Formula & Space group & Functional & Result \\
\hline
monoclinic KYGe2O6 & No. 15 & r2SCAN meta-GGA & K 3p PDOS per atom integrated over occupied states 6.0; VBM-referenced center of mass of the occupied K 3p partial DOS -10.78 eV; Y 4d PDOS per atom integrated over occupied states 1.2; VBM-referenced center of mass of the occupied Y 4d partial DOS -2.28 eV; Ge 4s PDOS per atom integrated over occupied states 0.6; VBM-referenced center of mass of the occupied Ge 4s partial DOS -6.85 eV \\
NaLiHSiB3O8 & P21/c & r2SCAN shifted to the HSE06 gap & direct absorption edge (α = 1 μm⁻¹) 7.94 eV; calculated absorption threshold measured from the band-gap energy 0.72 eV; direct absorption edge (α = 10 μm⁻¹) 8.98 eV; direct contribution to the absorption coefficient at 589 nm 0.00 per μm; maximum theoretical PV efficiency for a 0.5-micrometer-thick absorber (direct absorption only) 0.0 % \\
orthorhombic Eu3GaP3 & No. 64 & r2SCAN+rVV10 & Eu 5d partial density of states at the Fermi level per eV per Eu atom 0.14; Eu 4f partial density of states at the Fermi level per eV per Eu atom 0.67; Ga 4s partial density of states at the Fermi level per eV per Ga atom 0.020; Ga 4p partial density of states at the Fermi level per eV per Ga atom 0.023; P 3p partial density of states at the Fermi level per eV per P atom 0.094 \\
Ba2Zn3 & Immm & r2SCAN meta-GGA & single-crystal elastic constant C11 71.2 GPa; single-crystal elastic constant C12 22.9 GPa; single-crystal elastic constant C13 8.8 GPa; single-crystal elastic constant C22 31.0 GPa; single-crystal elastic constant C23 18.8 GPa; single-crystal elastic constant C33 51.7 GPa \\
cubic SrPtGe & No. 198 & r2SCAN meta-GGA & bare intraband plasma frequency ħω_p 2.72 eV; lowest volume plasmon energy Ep 12.15 eV; αs (opaque sample) 50 %; T_lum (film thickness 10 nm) 30 %; average interband ε₂ between 800 and 2500 nm 23 \\
monoclinic Mg3ZnGa & No. 12 & r2SCAN meta-GGA & optical reflectivity R at 450 nm 80 %; optical reflectivity R at 550 nm 79 %; optical reflectivity R at 633 nm 74 %; optical reflectivity R at 650 nm 73 % \\
orthorhombic YSc3Al4 & No. 51 & r2SCAN meta-GGA & mean atoms-in-molecules (AIM) charge on Y 1.26 e; mean atoms-in-molecules (AIM) charge on Sc 1.28 e; mean atoms-in-molecules (AIM) charge on Al -1.27 e \\
tetragonal NaBiWMoO8 & No. 82 & r2SCAN meta-GGA & mean atoms-in-molecules (AIM) charge on Na 0.90 e; mean atoms-in-molecules (AIM) charge on Bi 2.16 e; mean atoms-in-molecules (AIM) charge on W 2.99 e; mean atoms-in-molecules (AIM) charge on Mo 2.75 e; mean atoms-in-molecules (AIM) charge on O -1.10 e \\
Li2ZnSiSe4 & I-4 & r2SCAN meta-GGA & formation enthalpy -0.99 eV per atom \\
tetragonal Cs2BiGaBr6 & No. 87 & r2SCAN+SOC & hole-band spin splitting 0.00 meV; valence-band spin-splitting coefficient α 0.00 eV Å; spin-splitting energy ΔE (CB) 0.00 meV; CB spin-splitting coefficient α 0.00 eV Å \\
triclinic C22H24CoN4O8 & No. 2 & r2SCAN+rVV10 shifted to the HSE06 gap & direct absorption edge (α = 1 μm⁻¹) 4.84 eV; calculated absorption threshold measured from the band-gap energy 0.88 eV; direct absorption edge (α = 10 μm⁻¹) 5.65 eV; direct contribution to the absorption coefficient at 589 nm 0.00 per μm; maximum theoretical PV efficiency for a 0.5-micrometer-thick absorber (direct absorption only) 0.0 % \\
orthorhombic Li3P7 & No. 19 & r2SCAN meta-GGA & K0 26 GPa \\